DFT results

Within DFT (PBE), RhCo3 intermetallic (Cmmm, no. 65) is found to have a minimum optical phonon frequency ω_min at the Γ point (imaginary modes negative) of 81.56 cm⁻¹.